F<sub>6</sub>Mg<sub>2</sub>Sn (P-62m, hexagonal), -1% uniaxial deformation along [0001] by DFT-PBEsol => average lateral strain 0.246 %
In2PbFeCl6 (R-3) by DFT-r2SCAN => cell volume per atom 28.2 Å3/atom
Ca<sub>2</sub>O<sub>12</sub>Pd<sub>2</sub>SeTe (C2, monoclinic) by r2SCAN+rVV10 => electron effective mass 2.73 mₑ
Hg<sub>2</sub>MgTe<sub>6</sub>Zn<sub>3</sub> (P3m1, trigonal), -3.6% equibiaxial strain in (10-10), other strain components zero by DFT-r2SCAN => directionally averaged hole effective mass (harmonic mean) 0.251 mₑ, strain energy per atom 28.75 meV/atom, average of the two in-plane principal stresses (tension taken as positive) -4.283 GPa